First-principles data

crystal  symmetry  method  density of electronic states g(E) within roughly 0.2 eV on either side of the Fermi level [states/eV per atom]  mean Fermi speed [10⁵ m/s]
Rh2NiCu  Cm  r2SCAN  1.344  2.173